Computed values

wurtzite GaN (space group P63mc), Sc on Ga's site next to a vacancy of Ga, net spin 3 μB at charge 0 and 2 μB at charge -1
functional: r²SCAN
remark: the spin is unsure; such values missed their lab check
relaxation energy in charge state 0, from the equilibrium geometry of charge state -1: 0.39 eV
Huang–Rhys factor on the q = 0 potential energy surface, starting from the q = -1 structure: 9.8
effective mode energy in charge state 0, one-dimensional 0/-1 configuration coordinate: 30 meV
relaxation energy in charge state -1, from the equilibrium geometry of charge state 0: 0.40 eV
Huang–Rhys factor on the q = -1 potential energy surface, starting from the q = 0 structure: 9.4
effective mode energy in charge state -1, one-dimensional 0/-1 configuration coordinate: 33 meV

defective TiO2 (structure type α-PbO2) with 1 O missing and 1 Ti substituted by Be in 12 f.u., lowest-energy configuration found, zero stress
functional: GGA-PBEsol
remark: the same calculation in r2SCAN+rVV10 missed its lab check; these methods wrongly put other TiO2 phases below rutile; the α-PbO2-type cell's phonons weren't tested
energy relative to rutile: -3.5 meV per formula unit

Σ = 99 (557) symmetric [1-10] tilt boundary in fcc Cu
functional: GGA-PBEsol
remark: the same calculation in r2SCAN missed its lab check; a lower structure may exist; may depend on the cell's size
grain boundary energy: 0.660 J m⁻²

clean p(2×2)-reconstructed Ge(100) surface with asymmetric (buckled) dimers after uptake of 3.1 HF/nm², removal of one surface atom as GeF2(g), surface unit cell of 1.28 nm²
functional: RPBE//r2SCAN+rVV10
remark: not checked against measurements; an upper bound
lowest removal energy found among the sites, with any ligands supplied by the surface: 2.05 eV

H–N bond scission of NH* to H* + N* over Ir(211)
functional: harmonic transition-state theory on optB88-vdW//rev-vdW-DF2
remark: the same calculation in rev-vdW-DF2 missed its lab check on barriers
log10 k_fwd (s⁻¹) at 200 °C: 1.5
log10 k_fwd (s⁻¹) at 300 °C: 3.5
log10 k_fwd (s⁻¹) at 400 °C: 4.9
log10 of the reverse reaction rate per site in s⁻¹ at unit coverages and 300 °C: 1.8

c-Si, (Pt_Si + C_i) complex, Q = -1, S = 1/2, point group ~Cs
functional: r2SCAN on HSE06 geometries
total net spin on carbon atoms: 0.58 electrons
total net spin on platinum atoms: 0.00 electrons
total net spin on silicon atoms: 0.42 electrons

amorphous In-Zn-O with In:Zn = 1:1, O atom (bonded to 2 In and 1 Zn at 1.89 to 2.14 Å), quenched sample no. 2, free of defects
functional: HSE06 on r2SCAN geometries
remark: such values missed their lab check; a learned potential made the glass
¹⁷O quadrupole coupling C_Q (eQV_zz/h): 6.56 MHz

rutile TiO2, (H_i + H_i) complex, charge +1, spin 1/2, about C1 symmetry, nucleus: O with 3 Ti at 1.87 to 2.03 Å, 2.03 Å from the atom with the most spin
functional: r2SCAN on HSE06 geometries
remark: this charge is never the stable one
spin density integrated over the atom's Voronoi cell: 0.010 electrons